Calculated properties

We ran RPBE on interstitial F at the coincidence interface of Pnma NiSi(010) with Ta-terminated WC-type TaN(0001) (one solute atom per 1.42 nm², matched at 5:19 surface cells, rotated by 7.4°, TaN strained by 3.5% and -3%) (remark: not checked against measurements; an idealized interface, with no sites tried inside the TaN) and found that its segregation energy from an interstitial site in bulk NiSi (negative if bound) (most stable site) is -2.21 eV.